1. Ba-doped Sr2TiO4 (Ruddlesden-Popper phase, 2 Sr replaced per 4 formula units), lowest arrangement found, stress-free, space group Pmma, the ideal Ruddlesden-Popper cell's axes a ≤ b: r2SCAN+rVV10 (remark: not checked against measurements) lattice constant a 3.907 Å, lattice constant b 3.907 Å, lattice constant c 12.751 Å, volume per formula unit 97.32 Å³, mean bond angle at the anions that join octahedra 179.1 degrees
2. threefold-coordinated Si atom bonded to one Ge, one O and one Si near the interface of SiO2 with Si0.5Ge0.5(001) pseudomorphically strained to Si, 0.7 Å into the Si0.5Ge0.5 from interface 2, total charge 0, reaction: Si• + H2 → Si-H + H: HISS (remark: one path at one site in one model; the released atom ends up bonded, not free; the same calculation in HSE06 missed its lab check) forward barrier 0.61 eV, reverse barrier 0.72 eV, reaction energy (final less initial state) -0.11 eV
3. Si(001)-(2×1):H surface (termination intact outside the sites involved), band of the antisymmetric Ge-H stretch of GeH3 bonded to Ge (2 modes per cell) at the reacting site before the step GeH3* → GeH* + H2(g) (at the two atoms of one dimer (Ge-GeH3 and Ge-H)), 2.4 nm² cell: r2SCAN+rVV10 mean length of the stretching bonds 1.529 Å, Cartesian force constant between the bond's two atoms (along the bond) 15.8 eV/Å²
4. gaseous BCl2(OiPr), name: dichloro(isopropoxy)borane: ωB97M-V without VV10//ωB97X-D3(BJ) dipole moment 2.77 D